| compound | symmetry | method | B_0 [GPa] |
|---|---|---|---|
| BeHg3S4 | P-43m | hybrid DFT (HSE06) | 68 |